Compound & Functional & Interface dipole [eV] \\
\hline
film of tetragonal NbP(001) on tetragonal K2HgO2(001) & r2SCAN+rVV10 & 1.73 \\
film of tetragonal BaSrTi2O6(100) [perovskite (110)] on cubic MgAl2O4(110) & r2SCAN+rVV10 & -0.46 \\
film of tetragonal CdGeAs2(101) on tetragonal AgAlSe2(101), coincidence cell 2 & r2SCAN+rVV10 & -0.58 \\
I41md TaP(001) on P21 HfZrO4(001) [ferroelectric hafnia (100)] & r2SCAN+rVV10 & -0.14 \\
film of orthorhombic HfSi2(010) on orthorhombic KCuO2(010) & r2SCAN+rVV10 & 2.21 \\
film of tetragonal AgInS2(101) on tetragonal ZnSnAs2(101), coincidence cell 2 & r2SCAN+rVV10 & 0.79 \\
film of hexagonal Nb3S4(10-10) on tetragonal Pb2ZrTiO6(100) [perovskite (110)] & r2SCAN+rVV10 & -0.22 \\
film of perovskite LaRhO3(100) on cubic GaN(110) & r2SCAN+rVV10 & -1.01 \\
film of C15 YRh2(100) on cubic Cu3VS4(100) & r2SCAN+rVV10 & -0.87 \\
film of D022 NbGa3(101) on SiO2(100) (I-42d) & r2SCAN+rVV10 & -0.34 \\
film of cubic TaN(100) on cubic Sc4C3(100) & r2SCAN+rVV10 & -0.17 \\
film of cubic YPd3(110) on trigonal SiO2(01-11) & r2SCAN+rVV10 & -1.12 \\